DFT results

r2SCAN on HSE06 geometries run on 4H-silicon carbide, (F_C–Sc_Si) defect complex, 4H polytype, charge -1, spin 1/2, on the hexagonal site of Si and the quasi-cubic site of C, about Cs symmetry, nucleus: C with 4 Si at 1.88 to 1.89 Å, 6.36 Å from the atom with the most spin, mean of 2 alike (remark: in a test radical the isotropic part was over 25% off the all-electron value) finished: carbon-13 contact hyperfine coupling = 14.4 MHz, dipolar ¹³C hyperfine coupling constant T (A∥ = a_iso + 2T) = 0.90 MHz